Computed values

TaCoLiSe4 (#160); r2SCAN; magnetic moment 0.0 μB per atom